* NbC (space group Cmcm), on the lattice of NbB: PBEsol computed energy band gap 0.00 eV; vs experiment: unstrained NbC (NaCl type, Fm-3m): band gap = 0 eV (a metal, no gap)